DFT results

Ni6GaGe2Sb [#26], (010) facet / PET-MAD, on structures that it relaxed and DFT didn't (remark: on (010), next to Ni) / MLIP activation barrier Ea for dissociation of adsorbed H2 at MLIP-optimized geometries 0.17 eV / energy of the H2 dissociation transition state, optimised and evaluated with a machine-learned interatomic potential -0.04 eV / MLIP energy of adjacent coadsorbed H2 fragments (MLIP-relaxed structures) -0.96 eV